Computed values

DFT-r2SCAN gives Er₃F₅O₂ in #62 a rms displacement along one axis at 0 K (Er) of 0.029 Å, a rms displacement along one axis at 0 K (O) of 0.051 Å and a rms displacement along one axis at 0 K (F) of 0.061 Å. r2SCAN+rVV10 predicts that ordered SrSe₀.₂₅S₀.₇₅ in #123 has a rms displacement along one axis at 0 K (Sr) of 0.042 Å, a rms displacement along one axis at 0 K (Se) of 0.042 Å and a rms displacement along one axis at 0 K (S) of 0.054 Å. DFT-r2SCAN gives Sr2Fe3O3S2 in Pbam a rms displacement along one axis at 0 K (Sr) of 0.041 Å, a rms displacement along one axis at 0 K (Fe) of 0.049 Å, a rms displacement along one axis at 0 K (O) of 0.059 Å and a rms displacement along one axis at 0 K (S) of 0.052 Å. DFT-r2SCAN predicts that La3BiO7 in Cmcm has a rms displacement along one axis at 0 K (La) of 0.033 Å, a rms displacement along one axis at 0 K (Bi) of 0.026 Å and a rms displacement along one axis at 0 K (O) of 0.061 Å. DFT-r2SCAN gives O₁₂RuY₆ in #148 a rms displacement along one axis at 0 K (Y) of 0.036 Å, a rms displacement along one axis at 0 K (Ru) of 0.030 Å and a rms displacement along one axis at 0 K (O) of 0.057 Å. r2SCAN+rVV10 gives ordered Sr₀.₅Ca₀.₅Se in #166 a rms displacement along one axis at 0 K (Sr) of 0.042 Å, a rms displacement along one axis at 0 K (Ca) of 0.052 Å and a rms displacement along one axis at 0 K (Se) of 0.043 Å. r2SCAN+rVV10 gives Te₂Y in #129 a rms displacement along one axis at 0 K (Y) of 0.045 Å and a rms displacement along one axis at 0 K (Te) of 0.042 Å. DFT-r2SCAN predicts that NiCu in P63/mmc has a rms displacement along one axis at 0 K (Ni) of 0.040 Å and a rms displacement along one axis at 0 K (Cu) of 0.040 Å. DFT-r2SCAN predicts that Be₂O₁₀P₃Rb in #15 has a rms displacement along one axis at 0 K (Rb) of 0.056 Å, a rms displacement along one axis at 0 K (Be) of 0.061 Å, a rms displacement along one axis at 0 K (P) of 0.042 Å and a rms displacement along one axis at 0 K (O) of 0.059 Å. DFT-r2SCAN predicts that AsBePSn in #24 has a rms displacement along one axis at 0 K (Be) of 0.068 Å, a rms displacement along one axis at 0 K (Sn) of 0.037 Å, a rms displacement along one axis at 0 K (As) of 0.040 Å and a rms displacement along one axis at 0 K (P) of 0.048 Å. r2SCAN+U gives AlO₄W in #12 a rms displacement along one axis at 0 K (Al) of 0.042 Å, a rms displacement along one axis at 0 K (W) of 0.024 Å and a rms displacement along one axis at 0 K (O) of 0.049 Å. r2SCAN+rVV10 gives ordered Cd₀.₇₅Zn₀.₂₅Se in #215 a rms displacement along one axis at 0 K (Cd) of 0.047 Å, a rms displacement along one axis at 0 K (Zn) of 0.051 Å and a rms displacement along one axis at 0 K (Se) of 0.045 Å. r2SCAN+rVV10 gives AlC₄N₂H₄Br₃ in #15 a rms displacement along one axis at 0 K (Al) of 0.054 Å, a rms displacement along one axis at 0 K (C) of 0.069 Å, a rms displacement along one axis at 0 K (N) of 0.061 Å, a rms displacement along one axis at 0 K (H) of 0.141 Å and a rms displacement along one axis at 0 K (Br) of 0.056 Å. r2SCAN+rVV10 gives BaMn₂Sb₂ in #139 a rms displacement along one axis at 0 K (Ba) of 0.044 Å, a rms displacement along one axis at 0 K (Mn) of 0.049 Å and a rms displacement along one axis at 0 K (Sb) of 0.040 Å. DFT-r2SCAN gives AlCu in #62 a rms displacement along one axis at 0 K (Cu) of 0.044 Å and a rms displacement along one axis at 0 K (Al) of 0.053 Å. DFT-r2SCAN predicts that O3-type sodium chromium disulfide has a rms displacement along one axis at 0 K (Na) of 0.068 Å, a rms displacement along one axis at 0 K (Cr) of 0.041 Å and a rms displacement along one axis at 0 K (S) of 0.049 Å. DFT-r2SCAN gives NiP₂Zr in #129 a rms displacement along one axis at 0 K (Zr) of 0.035 Å, a rms displacement along one axis at 0 K (Ni) of 0.041 Å and a rms displacement along one axis at 0 K (P) of 0.047 Å. DFT-r2SCAN predicts that Ba4AgCuO6 in Cmcm has a rms displacement along one axis at 0 K (Ag) of 0.039 Å, a rms displacement along one axis at 0 K (Ba) of 0.037 Å, a rms displacement along one axis at 0 K (Cu) of 0.038 Å and a rms displacement along one axis at 0 K (O) of 0.063 Å. DFT-r2SCAN predicts that Ba₃MgO₉Rh₂ in #194 has a rms displacement along one axis at 0 K (Ba) of 0.037 Å, a rms displacement along one axis at 0 K (Mg) of 0.050 Å, a rms displacement along one axis at 0 K (Rh) of 0.030 Å and a rms displacement along one axis at 0 K (O) of 0.059 Å. r2SCAN+rVV10 gives vacancy-ordered double perovskite cesium tin(IV) bromide in #225 a rms displacement along one axis at 0 K (Cs) of 0.052 Å, a rms displacement along one axis at 0 K (Sn) of 0.040 Å and a rms displacement along one axis at 0 K (Br) of 0.054 Å. DFT-r2SCAN gives CrB-type GeY a rms displacement along one axis at 0 K (Y) of 0.038 Å and a rms displacement along one axis at 0 K (Ge) of 0.042 Å. r2SCAN+U gives CeH₂CP₂O₆ in #12 a rms displacement along one axis at 0 K (Ce) of 0.033 Å, a rms displacement along one axis at 0 K (H) of 0.135 Å, a rms displacement along one axis at 0 K (C) of 0.059 Å, a rms displacement along one axis at 0 K (P) of 0.042 Å and a rms displacement along one axis at 0 K (O) of 0.061 Å. r2SCAN+U predicts that Ca₃MnO₈Sr₄ in #166 has a rms displacement along one axis at 0 K (Sr) of 0.038 Å, a rms displacement along one axis at 0 K (Ca) of 0.046 Å, a rms displacement along one axis at 0 K (Mn) of 0.062 Å and a rms displacement along one axis at 0 K (O) of 0.062 Å. r2SCAN+rVV10 gives Ba2SnS4 in P21/c a rms displacement along one axis at 0 K (Ba) of 0.044 Å, a rms displacement along one axis at 0 K (Sn) of 0.040 Å and a rms displacement along one axis at 0 K (S) of 0.059 Å.